* Pd₃Ni [#221]: PET-OMat-S (machine-learned potential) arithmetic mean of the Voigt and Reuss shear moduli 54.14 GPa, Young's modulus (Voigt–Reuss–Hill average) 145.8 GPa, C11 197.2 GPa, C12 139.1 GPa, C44 82.07 GPa, VRH Poisson's ratio 0.347
* Ni₅CoFeMn [#25]: MACE-MPA-0 (machine-learned potential) arithmetic mean of the Voigt and Reuss shear moduli 97.34 GPa, Young's modulus (Voigt–Reuss–Hill average) 249.3 GPa, VRH Poisson's ratio 0.281, longitudinal sound speed in the polycrystalline material 6.132 km s⁻¹, speed of sound (shear waves, polycrystal) 3.386 km s⁻¹, θD^el 500.2 K
* MnCdTe₂ [#122]: SevenNet-l3i5 (machine-learned potential) (remark: not the ground state) arithmetic mean of the Voigt and Reuss shear moduli 11.55 GPa, Young's modulus (Voigt–Reuss–Hill average) 31.62 GPa, energy relative to the R3m phase -0.34 meV per atom, VRH Poisson's ratio 0.368, longitudinal sound speed in the polycrystalline material 3.287 km s⁻¹, speed of sound (shear waves, polycrystal) 1.501 km s⁻¹
* AlGa₃N₄ [#156]: GFN1-xTB (tight binding) arithmetic mean of the Voigt and Reuss shear moduli 51.68 GPa, Young's modulus (Voigt–Reuss–Hill average) 131.8 GPa, C11 174.1 GPa, C12 65.46 GPa, C13 51.07 GPa, C33 197.2 GPa
* CaTeO₄ [#63]: MACE-MPA-0 (machine-learned potential) arithmetic mean of the Voigt and Reuss shear moduli 17.65 GPa, Young's modulus (Voigt–Reuss–Hill average) 44.04 GPa, VRH Poisson's ratio 0.248, longitudinal sound speed in the polycrystalline material 3.661 km s⁻¹, speed of sound (shear waves, polycrystal) 2.120 km s⁻¹, θD^el 276.1 K
* NbTaAl₂O₈ [#8]: MACE-MPA-0 (machine-learned potential) arithmetic mean of the Voigt and Reuss shear moduli 73.49 GPa, Young's modulus (Voigt–Reuss–Hill average) 192.3 GPa, VRH Poisson's ratio 0.308, longitudinal sound speed in the polycrystalline material 7.174 km s⁻¹, speed of sound (shear waves, polycrystal) 3.777 km s⁻¹, θD^el 545.5 K
* Cd₄S₂SeTe [#156]: Stillinger-Weber (force field) arithmetic mean of the Voigt and Reuss shear moduli 30.42 GPa, Young's modulus (Voigt–Reuss–Hill average) 76.63 GPa, C11 92.91 GPa, C12 33.27 GPa, C13 30.71 GPa, C33 102.7 GPa
* PdNi₃GeSi₃ [#6]: PET-OMat-S (machine-learned potential) arithmetic mean of the Voigt and Reuss shear moduli 57.23 GPa, Young's modulus (Voigt–Reuss–Hill average) 152.0 GPa
* PdPt3SiGe3 [Pm]: MACE-MPA-0 (machine-learned potential) arithmetic mean of the Voigt and Reuss shear moduli 47.69 GPa, Young's modulus (Voigt–Reuss–Hill average) 128.8 GPa, VRH Poisson's ratio 0.350, longitudinal sound speed in the polycrystalline material 4.165 km s⁻¹, speed of sound (shear waves, polycrystal) 1.998 km s⁻¹, θD^el 263.9 K
* Sn₂Ge₃ [#8]: PET-MAD-S 1.6 (machine-learned potential) arithmetic mean of the Voigt and Reuss shear moduli 28.12 GPa, Young's modulus (Voigt–Reuss–Hill average) 71.22 GPa, VRH Poisson's ratio 0.266, estimated Vickers hardness (empirical correlation) 4.246 GPa, longitudinal sound speed in the polycrystalline material 4.025 km s⁻¹, speed of sound (shear waves, polycrystal) 2.272 km s⁻¹
* BN [#225]: GFN1-xTB (tight binding) arithmetic mean of the Voigt and Reuss shear moduli 288.5 GPa, Young's modulus (Voigt–Reuss–Hill average) 689.2 GPa, energy relative to the P6̄m2 phase 1696 meV per atom, VRH Poisson's ratio 0.195; vs experimental value: BN (cubic, F-43m): shear modulus = 405 GPa (polycrystal, 298 K), Poisson's ratio = 0.15; BN (hexagonal, P63/mmc): Young's modulus = 85.495 GPa (ceramic, 298 K, hot-pressed, parallel to pressing)
* Ge₂SeS [#123]: PBE arithmetic mean of the Voigt and Reuss shear moduli 47.56 GPa, Young's modulus (Voigt–Reuss–Hill average) 113.2 GPa, C11 121.2 GPa, C12 52.70 GPa, C13 9.04 GPa, C33 164.7 GPa